First-principles data

A V_O[0] center (next to 3 Al and 1 Zn) in Al3InO8Zn2 (space group #166) (28 atoms per supercell) was studied in r2SCAN, where its average nearest-neighbor outward relaxation at the defect site equals -0.033 Å and its maximum change in position of a host atom equals 0.276 Å.
Within PBEsol, the (11-20) LaS2Y surface (space group #166) (7.9 Å thin film) is found to have a surface formation energy of 1.2 J/m².
Rh3Ge2 (space group P-3m1) was studied in HISS (remark: doubtful), where its D(E) averaged from about 0.4 eV below to about 0.4 eV above E_F equals 0.217 states/eV per atom.
A neutral Ga vacancy in Ba4Ag2Ga (space group R-3m) (28-atom cell) was studied in PBEsol, where its D(E) averaged from about 0.4 eV below to about 0.4 eV above E_F equals 0.843 states/eV per atom.
Within SevenNet-l3i5 (machine-learned potential), the (1 0 0) GaPSr surface (space group #62) (10.8 Å thin film) is found to have a surface formation energy of 0.7 J/m².
Within M06-2X, GeLa2S5 (space group #55) (remark: doubtful) is found to have a calculated largest spacing between adjacent energy levels near the Fermi level of 2.016 eV and a calculated electronic gap between occupied and empty levels of 2.016 eV.
Within r2SCAN, the (11-20) surface of Hf2TiVN4 (space group R-3m) (7.7 Å film) (remark: doubtful) is found to have a surface formation energy of 2.7 J/m².
the (0 0 1) ordered Ga0.4Al0.6N surface (space group #12) (9.2 Å thin film) was studied in r2SCAN, where its E_vac − E_VBM equals 5.0 eV.
Ni5V (space group #12) was studied in HSE06, where its calculated E_g equals 0.0 eV.
A Nb_i[0] center in indium niobate (space group #30) (24 atoms per supercell) was studied in SCAN, where its total spin moment per cell equals 1 Bohr magnetons and its largest on-site spin moment equals 0.428 Bohr magnetons.
Within r2SCAN, a V_C[0] center in AuCZr2 (space group #11) (vs. pure elements, 32 atoms/cell) is found to have an E_form of 2.6 eV.
A V_Sc[0] center (site 2 of 2) in S2Sc3Se (space group #71) (vs. pure elements, 30 atoms/cell) was studied in r2SCAN, where its E_form equals 0.7 eV.
A neutral Si vacancy (site 2 of 3) in GeSi5C5Sn (space group P2) (24-atom cell, from the pure elements) was studied in AM05 (remark: doubtful: it includes the strain energy of another functional's geometry), where its E_form equals 2.0 eV.
the (0 0 1) B19 PtV surface (9.5 Å thin film) was studied in r2SCAN, where its D(E) averaged from about 0.2 eV below to about 0.2 eV above E_F equals 1.235 states/eV per atom.
Hf substituting for Sc in Sc2Pt3Al (space group R-3m) (6.25% Hf) was studied in HSE06, where its D(E) averaged from about 0.4 eV below to about 0.4 eV above E_F equals 0.372 states/eV per atom.
Within rVV10, a Sn_Ru center in ordered RuCl2.5I0.5 (space group #38) (1-in-8 replacement) is found to have a D(E) averaged from about 0.4 eV below to about 0.4 eV above E_F of 0.773 states/eV per atom.
Within PBEsol, a V_Hf[0] center in HfO6Sr4 (space group #167) (44 atoms per supercell) is found to have a total spin moment per cell of 4 Bohr magnetons and a largest on-site spin moment of 0.382 Bohr magnetons.
The (11-20) surface of Rb2NaMnH6 (space group P-3m1) (11.9 Å film) was studied in r2SCAN, where its E_vac − E_VBM equals 1.9 eV.
Within r2SCAN, the (1 1 0) Cu2GdIn surface (space group #225) (7.0 Å thin film) is found to have a net spin moment of 1.9 μB per atom.
CuMgSTe (space group #9) was studied in r2SCAN, where its calculated E_g equals 0.0 eV.
Within PBEsol, Al2CuRu3 (space group #164) is found to have an enthalpy of formation of -0.3 eV per atom.
Within HSE06, the (1 0 0) AgRh2Sn2 surface (space group #127) (11.3 Å thin film) is found to have a D(E) averaged from about 0.2 eV below to about 0.2 eV above E_F of 0.382 states/eV per atom.
Within PBEsol, Rh8W (space group #139) is found to have a C33 of 463.9 GPa, a C44 of 214.6 GPa, a VRH Poisson's ratio of 0.259, a polycrystalline P-wave velocity of 6.243 km s⁻¹, a transverse wave speed c_T in a polycrystalline solid of 3.558 km s⁻¹ and a θ_D from elastic constants of 492.1 K.
Within BLYP, the (1 1 0) CuHfSc surface (space group #107) (6.7 Å thin film) is found to have a D(E) averaged from about 0.2 eV below to about 0.2 eV above E_F of 1.173 states/eV per atom.